Computed values

crystal	system	method	remark	result
H adatom on the Mo(321) surface with an initial N(CH<sub>3</sub>)<sub>2</sub> areal density of 3.6 nm⁻²	1.11 nm² surface supercell	rev-vdW-DF2	-	net Bader charge on the adsorbate -0.44 e; work function change on adsorption 0.06 eV; highest harmonic wavenumber of the adsorbate 1348 cm-1
SiH<sub>3</sub>* on Cl-precovered Ir(111), 7.8 Cl nm⁻²	1.03 nm² surface supercell	rev-vdW-DF2	a bond is so stretched that an adsorbate may be little more than its pieces; the layer rearranges into a higher form than its reference, and a lower one may exist; an adsorbed state may be short-lived; the search may have missed a lower arrangement of the layer	net Bader charge on the adsorbate 1.20 e; work function change on adsorption -0.18 eV; highest harmonic wavenumber of the adsorbate 2179 cm-1
EtOH adsorbed on zinc-blende ZnS(110), with one H2S for each top Zn, a third of them split into SH and H	coverage 0.82 per nm², intact	r2SCAN+rVV10	-	net Bader charge on the adsorbate 0.00 e; vacuum level shift on adsorption -0.43 eV
SiCl<sub>3</sub> adsorbed on Ni-terminated δ-Ni<sub>2</sub>Si(100) (axes b < a < c) precovered with 1.9 PF<sub>3</sub> per nm²	1.05 nm² surface supercell	rev-vdW-DF2	-	net Bader charge on the adsorbate -0.05 e; work function change on adsorption 0.18 eV; highest harmonic wavenumber of the adsorbate 522 cm-1
OOH* on Cl-precovered Rh(111), 6.0 Cl nm⁻²	1.01 nm² surface supercell	rev-vdW-DF2	an adsorbed state may be short-lived	net Bader charge on the adsorbate -0.45 e; work function change on adsorption 0.30 eV; highest harmonic wavenumber of the adsorbate 3247 cm-1
atomic N adsorbed on amorphous Si2N2O with 1.7 NH2, 3.4 OH and 3.4 NH per nm²	surface coverage 0.85 /nm²	r2SCAN+rVV10	one small patch, and a learned potential made the glass; the surface is metastable, as it has a lower form; a bond of the surface opens	net Bader charge on the adsorbate -0.94 e; vacuum level shift on adsorption 0.14 eV; magnitude of the adsorbate's Hirshfeld spin moment 0.57 μB
Al(CH<sub>3</sub>)<sub>2</sub>Cl/RhAl(110) adsorption system (Al/Rh-terminated, 3.0 CH<sub>2</sub>CHCH<sub>2</sub>/nm² preadsorbed)	1.01 nm² surface supercell	rev-vdW-DF2	-	net Bader charge on the adsorbate -0.03 e; work function change on adsorption 0.50 eV; highest harmonic wavenumber of the adsorbate 3007 cm-1
SiH2I adsorbed on Si-terminated NbSi2(10-12) precovered with 3.9 N(CH3)2 per nm²	1.53 nm² cell	rev-vdW-DF2	the layer rearranges into a higher form than its reference, and a lower one may exist	net Bader charge on the adsorbate -0.81 e; work function change on adsorption 0.19 eV; highest harmonic wavenumber of the adsorbate 1555 cm-1